Simulation summary

According to PET-OMat-S (machine-learned potential), NbWSi2C4 in P3m1 has a G$_{H}$ of 83.19 GPa, a VRH-averaged elastic modulus E of 219.4 GPa, a C11 of 325.1 GPa, a C12 of 117.5 GPa, a C13 of 133.4 GPa and a C33 of 414.6 GPa. At the PET-MAD-S 1.6+D3(BJ) (machine-learned potential) level, InRhF$_{6}$ in C2/m shows a G$_{H}$ of 25.10 GPa, a VRH-averaged elastic modulus E of 64.65 GPa and a Voigt-Reuss-Hill Poisson ratio ν$_{VRH}$ of 0.288. According to PET-MAD-S 1.6+D3(BJ) (machine-learned potential), Cd$_{2}$Si$_{2}$PAs$_{3}$ in C2 has a G$_{H}$ of 35.25 GPa, a VRH-averaged elastic modulus E of 90.65 GPa, a Voigt-Reuss-Hill Poisson ratio ν$_{VRH}$ of 0.286, a polycrystalline longitudinal sound velocity of 4.909 km s⁻¹, a transverse sound velocity v$_{t}$ of the polycrystalline aggregate of 2.689 km s⁻¹ and a Debye temperature from elastic wave velocities of 314.6 K. According to MACE-MPA-0 (machine-learned potential), MgPd$_{2}$Cu in Fm$\bar{3}$m has a G$_{H}$ of 33.90 GPa, a VRH-averaged elastic modulus E of 92.66 GPa, a C11 of 128.0 GPa, a C12 of 109.6 GPa, a C44 of 74.56 GPa and a Voigt-Reuss-Hill Poisson ratio ν$_{VRH}$ of 0.367. According to MACE-MPA-0 (machine-learned potential), Y$_{4}$ZnAl$_{3}$ in P4/mmm has a G$_{H}$ of 36.12 GPa, a VRH-averaged elastic modulus E of 90.86 GPa, a C11 of 92.02 GPa, a C12 of 45.45 GPa, a C13 of 51.00 GPa and a C33 of 83.32 GPa. According to GGA-PBEsol, Ti$_{4}$TaRu$_{5}$ in P4/mmm has a G$_{H}$ of 109.8 GPa, a VRH-averaged elastic modulus E of 285.8 GPa, a C11 of 420.3 GPa, a C12 of 133.8 GPa, a C13 of 157.1 GPa and a C33 of 431.1 GPa. At the MACE-MPA-0 (machine-learned potential) level, Ta8CoNi3Al12 in R-3m shows a G$_{H}$ of 110.0 GPa, a VRH-averaged elastic modulus E of 275.8 GPa, a C11 of 333.7 GPa, a C12 of 114.5 GPa, a C13 of 108.6 GPa and a C33 of 347.1 GPa. At the SevenNet-0 (machine-learned potential) level, Sr4Ni4Sn7Si in Cm shows a G$_{H}$ of 16.70 GPa, a VRH-averaged elastic modulus E of 45.75 GPa, a maximum zone-centre phonon frequency ω$_{max}$ of the modelled cell of 319.9 cm-1, an excess enthalpy over a mechanical mixture of Cmcm SrNiSi$_{2}$ and Cmcm SrNiSn$_{2}$ of 18.53 meV atom⁻¹, a Voigt-Reuss-Hill Poisson ratio ν$_{VRH}$ of 0.370 and a polycrystalline longitudinal sound velocity of 3.608 km s⁻¹. According to GGA-PBEsol, K$_{2}$MgZrSe$_{3}$S in Pm has a G$_{H}$ of 25.31 GPa, a VRH-averaged elastic modulus E of 63.52 GPa, a maximum zone-centre phonon frequency ω$_{max}$ of the modelled cell of 280.6 cm-1, an excess enthalpy over a mechanical mixture of P2/m K$_{2}$MgZrS$_{4}$ and P2/m K$_{2}$MgZrSe$_{4}$ of 0.948 meV atom⁻¹, a Voigt-Reuss-Hill Poisson ratio ν$_{VRH}$ of 0.255 and a polycrystalline longitudinal sound velocity of 4.459 km s⁻¹. At the GGA-PBEsol level, SrIn$_{2}$SnO$_{6}$ in R$\bar{3}$ shows a G$_{H}$ of 48.46 GPa, a VRH-averaged elastic modulus E of 123.8 GPa, a C11 of 226.3 GPa, a C12 of 85.05 GPa and a C13 of 39.76 GPa. At the MACE-MPA-0 (machine-learned potential) level, CuAsO$_{4}$ in C2/c shows a G$_{H}$ of 17.28 GPa, a VRH-averaged elastic modulus E of 41.09 GPa and a Voigt-Reuss-Hill Poisson ratio ν$_{VRH}$ of 0.189. According to PET-OMAD-S (machine-learned potential), Sr$_{3}$Au$_{2}$Ge$_{2}$ in C2/m has a G$_{H}$ of 20.19 GPa, a VRH-averaged elastic modulus E of 52.54 GPa, a Voigt-Reuss-Hill Poisson ratio ν$_{VRH}$ of 0.301, a polycrystalline longitudinal sound velocity of 3.175 km s⁻¹, a transverse sound velocity v$_{t}$ of the polycrystalline aggregate of 1.694 km s⁻¹ and a Debye temperature from elastic wave velocities of 187.7 K. According to HISS, BaAl$_{2}$Ga$_{2}$O$_{7}$ in P6$_{3}$/m has a G$_{H}$ of 84.96 GPa, a VRH-averaged elastic modulus E of 218.8 GPa, a C11 of 284.4 GPa, a C12 of 136.8 GPa, a C13 of 91.57 GPa and a C33 of 336.5 GPa. At the MACE-MPA-0 (machine-learned potential) level, Sc$_{3}$Se$_{2}$S in Immm shows a G$_{H}$ of 43.67 GPa, a VRH-averaged elastic modulus E of 110.2 GPa, a Voigt-Reuss-Hill Poisson ratio ν$_{VRH}$ of 0.262, a polycrystalline longitudinal sound velocity of 5.436 km s⁻¹, a transverse sound velocity v$_{t}$ of the polycrystalline aggregate of 3.087 km s⁻¹ and a Debye temperature from elastic wave velocities of 378.8 K. At the PET-MAD-S 1.6 (machine-learned potential) level, ScPd$_{3}$Au$_{3}$ in R$\bar{3}$ shows a G$_{H}$ of 37.21 GPa, a VRH-averaged elastic modulus E of 101.8 GPa, a C11 of 191.7 GPa, a C12 of 106.1 GPa, a C13 of 90.65 GPa and a C33 of 193.2 GPa. At the SevenNet-l3i5 (machine-learned potential) level, LiAl$_{3}$Cu$_{12}$ in Im$\bar{3}$m shows a G$_{H}$ of 33.57 GPa, a VRH-averaged elastic modulus E of 92.61 GPa, a maximum zone-centre phonon frequency ω$_{max}$ of the modelled cell of 433.0 cm-1, an excess enthalpy over a mechanical mixture of Pm$\bar{3}$m LiCu$_{3}$ and Pm$\bar{3}$m AlCu$_{3}$ of -8.897 meV atom⁻¹, a Voigt-Reuss-Hill Poisson ratio ν$_{VRH}$ of 0.379 and a polycrystalline longitudinal sound velocity of 4.918 km s⁻¹. According to PET-OMat-S (machine-learned potential), PtAg$_{8}$ in I4/mmm has a G$_{H}$ of 26.98 GPa, a VRH-averaged elastic modulus E of 73.99 GPa, a C11 of 143.9 GPa, a C12 of 59.36 GPa, a C13 of 83.98 GPa and a C33 of 117.2 GPa. At the GGA-PBEsol level, La$_{3}$ScO$_{6}$ in R3 shows a G$_{H}$ of 46.12 GPa, a VRH-averaged elastic modulus E of 122.5 GPa, a maximum zone-centre phonon frequency ω$_{max}$ of the modelled cell of 580.9 cm-1, an excess enthalpy over a mechanical mixture of R$\bar{3}$c La$_{2}$O$_{3}$ and R$\bar{3}$c Sc$_{2}$O$_{3}$ of 22.89 meV atom⁻¹, a Voigt-Reuss-Hill Poisson ratio ν$_{VRH}$ of 0.328 and a polycrystalline longitudinal sound velocity of 5.471 km s⁻¹. At the MACE-MPA-0 (machine-learned potential) level, CaAgGe$_{2}$ in Pnma shows a G$_{H}$ of 22.47 GPa, a VRH-averaged elastic modulus E of 58.68 GPa, a Voigt-Reuss-Hill Poisson ratio ν$_{VRH}$ of 0.306, a polycrystalline longitudinal sound velocity of 3.800 km s⁻¹, a transverse sound velocity v$_{t}$ of the polycrystalline aggregate of 2.009 km s⁻¹ and a Debye temperature from elastic wave velocities of 239.1 K. According to EAM (force field), Co$_{3}$Cu$_{3}$Ni$_{2}$ in P2/m has a G$_{H}$ of 68.95 GPa, a VRH-averaged elastic modulus E of 180.8 GPa, a maximum zone-centre phonon frequency ω$_{max}$ of the modelled cell of 306.2 cm-1, an excess enthalpy over a mechanical mixture of P2/m Co$_{3}$Ni$_{5}$ and P2/m Co$_{3}$Cu$_{5}$ of 9.079 meV atom⁻¹, a Voigt-Reuss-Hill Poisson ratio ν$_{VRH}$ of 0.311 and a polycrystalline longitudinal sound velocity of 5.313 km s⁻¹. According to MACE-MPA-0 (machine-learned potential), ZrUS$_{2}$Se$_{2}$ in Pmn2$_{1}$ has a G$_{H}$ of 41.46 GPa, a VRH-averaged elastic modulus E of 109.0 GPa, a maximum zone-centre phonon frequency ω$_{max}$ of the modelled cell of 287.6 cm-1, an excess enthalpy over a mechanical mixture of Pnma USSe and Pnma ZrSSe of 29.69 meV atom⁻¹, a Voigt-Reuss-Hill Poisson ratio ν$_{VRH}$ of 0.314 and a polycrystalline longitudinal sound velocity of 4.496 km s⁻¹. At the PET-MAD-S 1.6 (machine-learned potential) level, Ba2N2F in C2/c shows a G$_{H}$ of 11.91 GPa, a VRH-averaged elastic modulus E of 31.25 GPa, a Voigt-Reuss-Hill Poisson ratio ν$_{VRH}$ of 0.312, a polycrystalline longitudinal sound velocity of 2.951 km s⁻¹, a transverse sound velocity v$_{t}$ of the polycrystalline aggregate of 1.543 km s⁻¹ and a Debye temperature from elastic wave velocities of 185.2 K. According to SevenNet-l3i5 (machine-learned potential), Ta4HfV3C6 in P1 has a G$_{H}$ of 97.45 GPa, a VRH-averaged elastic modulus E of 256.5 GPa, a maximum zone-centre phonon frequency ω$_{max}$ of the modelled cell of 717.1 cm-1, an excess enthalpy over a mechanical mixture of C2/m Ta$_{2}$V$_{2}$C$_{3}$ and C2/m Ta$_{2}$Hf$_{2}$C$_{3}$ of 40.78 meV atom⁻¹, a Voigt-Reuss-Hill Poisson ratio ν$_{VRH}$ of 0.316 and a polycrystalline longitudinal sound velocity of 5.682 km s⁻¹. At the PET-OMAD-S (machine-learned potential) level, Mg$_{8}$RuRh$_{3}$Ir$_{2}$Au$_{2}$ in Pm shows a G$_{H}$ of 62.00 GPa, a VRH-averaged elastic modulus E of 159.3 GPa, a maximum zone-centre phonon frequency ω$_{max}$ of the modelled cell of 341.2 cm-1, an excess enthalpy over a mechanical mixture of R$\bar{3}$m Mg$_{4}$Rh$_{2}$IrAu and R$\bar{3}$m Mg$_{4}$Ru$_{2}$IrAu of -2.676 meV atom⁻¹, a Voigt-Reuss-Hill Poisson ratio ν$_{VRH}$ of 0.285 and a polycrystalline longitudinal sound velocity of 4.650 km s⁻¹.